Calculated properties

Formula, Space group, Case, Theory, Mean outward shift of the defect site's first shell of neighbours [Å], Largest shift of a host atom [Å]
Pt2MoSi3, Pmc2_1, "neutral platinum-on-silicon antisite defect (next to 4 Mo and 2 Pt), 24-atom cell", r2SCAN, 0.096, 0.228